Calculated properties

With r²SCAN, we obtain for TaNb4C3N2 [Amm2] a D(E) averaged from about 0.4 eV below to about 0.4 eV above EF of 0.557 states/eV per atom.
With r²SCAN, we obtain for the (111) surface of L12 PtNi3 [Pm-3m] (8.4 Å film) a net magnetization of 0.75 Bohr magnetons per atom.
Calculations on a sheet of MoAsI [R3m] (1 layer) with DFT-LDA yield a calculated smallest direct gap of 0.397 eV.
With HSE06@PBE, we obtain for the (010) facet of ZnCd2S2Se [Imm2] (8.3-Å-thick slab) a calculated smallest direct gap of 2.313 eV.
With GGA-PBE, we obtain for MgBaNa2P2O8 [P-3] a static dielectric constant ε0 of 11.1.
Calculations on Ge3ZnO4 [Cmmm] with MACE-MPA-0 (machine-learned potential) yield a Voigt–Reuss–Hill shear modulus of 27.18 GPa, an E_Hill of 77.14 GPa, a Γ-point frequency of the computational cell's topmost phonon branch of 415.8 cm^-1, a Voigt-Reuss-Hill Poisson ratio ν_VRH of 0.419, an aggregate compressional wave velocity VP of 5.906 km s⁻¹ and an aggregate shear-wave velocity VS of 2.202 km s⁻¹.
With GGA-PBEsol, we obtain for a (10-10) surface slab of YCs (thickness: approx. 8 Å) a vacuum work function of 2.30 eV.
With GGA-PBEsol, we obtain for Sr2HfZrO6 [I4/m] (remark: doubtful: it includes the strain energy of another functional's geometry) an E_form of -3.39 eV per atom.
Calculations on the (100) facet of titanium monosilicide (TiSi) [Cmmm] (7.3-Å-thick slab) with GGA-PBE yield a vacuum work function of 3.90 eV.
Calculations on the (001) surface of Pb2SeTe [P-1] (21.8 Å film) with PET-OMat-S (machine-learned potential) yield a surface energy γ of 0.27 J/m2.
Calculations on a (001) surface slab of magnesium metasilicate (MgSiO3) (t ≈ 7 Å, outermost O atoms replaced with Se) with HSE06@PBE yield a calculated band-gap energy of 2.01 eV.
With MACE-MPA-0 (machine-learned potential), we obtain for AlNi2As [Pmn21] a volume per atom of 13.5 Å^3/atom.